Computed values

r²SCAN ΔSCF on r²SCAN+rVV10 geometries run on clean (0001) surface of β-Si3N4, surface Si atom (bonded to 3 N, and to N of the adsorbate; 0.2 Å below the adsorbate-free surface's top heavy atom; Si-N 1.63 to 1.78 Å, Si-adsorbate N 1.86 Å) beside intact adsorbed SiH2(NHtBu)2, coverage 0.67 per nm² (remark: its lab check passed, but had no case like this; the surface is metastable, as it has a lower form; partly dissociated, with a bond stretched by over 18%; at best metastable, as a reacted form is lower) finished: Si 2p3/2 core-level binding energy (CLBE, from the surface's pre-adsorption vacuum level, aligned to one measured peak) = 106.71 eV, Si 2p3/2 chemical shift referenced to the substrate's own Si 2p3/2 line = -0.09 eV, initial-state Si 2p3/2 chemical shift referenced to the substrate signal = -0.09 eV, ΔBE_final(Si 2p3/2) vs. substrate peak = 0.00 eV
HSE06 ΔSCF on r²SCAN+rVV10 geometries run on bare Si0.5Ge0.5(100), with buckled dimers (p(2×2)), surface Si atom (bonded to Si and 2 Ge, and to F of the adsorbate; 0.5 Å below the adsorbate-free surface's top heavy atom; one of 2 alike) beside reacted ClF3 (split into Cl (on Ge) and 3 × F (on Si)), coverage 0.82 per nm² (remark: one random arrangement of the alloy; other products may be lower) finished: Si 2p3/2 core-level binding energy (CLBE, from the surface's pre-adsorption vacuum level, aligned to one measured peak) = 105.31 eV, Si 2p3/2 chemical shift referenced to the substrate's own Si 2p3/2 line = 1.09 eV
r²SCAN ΔSCF on r²SCAN+rVV10 geometries run on silicon (100) surface (2×1) whose dimers each carry one hydrogen atom and one OH group, with all the groups on the same side of the row, Si atom (bonded to 2 H, and to O of the surface) of intact adsorbed SiH2, coverage 0.85 per nm² (remark: its lab check passed, but had no case like this; the surface is metastable, as it has a lower form; at best metastable, as a reacted form is lower) finished: Si 2p3/2 core-level binding energy (CLBE, from the surface's pre-adsorption vacuum level, aligned to one measured peak) = 104.38 eV, Si 2p3/2 chemical shift referenced to the substrate's own Si 2p3/2 line = 0.81 eV, initial-state Si 2p3/2 chemical shift referenced to the substrate signal = -0.65 eV, ΔBE_final(Si 2p3/2) vs. substrate peak = 1.46 eV